DFT results

At the PBEsol level, Mg2Zn3Se3TeS (Cm) shows a cell volume per atom of 24 A^3/atom.
At the rMS-RPBEl level, hexagonal Ta₂Hf₃Sc (#189) shows a cell volume per atom of 21 A^3/atom.
According to MS2, orthorhombic Ti₂HfSi₆ (#21) has a cell volume per atom of 15 A^3/atom.
At the MACE-MPA-0 (machine-learned potential) level, rhombohedral WTa₄ (#166) (under uniaxial strain of -1.5% in the [112̄0] direction) shows a cell volume per atom of 18 A^3/atom.
At the MS1 level, CaAg2S2 (I4/mmm) shows a cell volume per atom of 20 A^3/atom.
At the r2SCAN level, hexagonal NbZrAs₂ (#186) shows a cell volume per atom of 19 A^3/atom.
According to r2SCAN, orthorhombic Ga₃Ni₃Co₃Zr₂Hf (#44) (remark: doubtful) has a cell volume per atom of 14 A^3/atom.
According to PBEsol, monoclinic Al₃Ag (#13) has a cell volume per atom of 16 A^3/atom.
At the TM level, hexagonal Al₆Zn₂Ru (#189) shows a cell volume per atom of 15 A^3/atom.
According to PBEsol, monoclinic ZrSrP₂O₈ (#12) has a cell volume per atom of 14 A^3/atom.
At the r2SCAN level, RaCd2Sb2 (P-3m1) (at 6 GPa) shows a cell volume per atom of 30 A^3/atom.
According to OFR2, rhombohedral Li₅H₄F (#166) has a cell volume per atom of 8 A^3/atom.